amorphous InGaZnO4 of low density (5.24 g/cm³), O atom (bonded to 1 In, 1 Ga and 1 Zn; 3.20 Å from the defect) at interstitial H (charge -1; as H on metal; nearest metals Ga at 1.6 Å, In at 2.7 Å, Ga at 2.7 Å, Ga at 2.9 Å and Zn at 2.9 Å) by HSE06 on r2SCAN geometries (remark: such values missed their lab check; a learned potential made the glass; usually not the lowest form at this charge) -> electric quadrupole coupling constant C_Q of the O-17 nucleus 5.78 MHz